| Compound | Symmetry | System | observed | Functional | Result |
|---|---|---|---|---|---|
| SnSb2Te4 | - | ultrathin sheet, 2L, θ = 180°, Te atop Te | - | DFT (PBE) | E_vac − E_CBM 4.2 eV |
| CsCaCl3 | P6_3/mmc | - | - | PET-OMAD-S+D3(BJ) (machine-learned potential) | volume per atom 29 Å³/atom |
| CoPdNi | P3m1 | - | - | PET-OMat-S (machine-learned potential) | compression modulus 182 GPa |
| Cs2WBr6 | Fm-3m | - | formation enthalpy -1132 kJ/mol (single crystal, 298 K) | DFT (PBE) | heat of formation -1.2 eV per atom |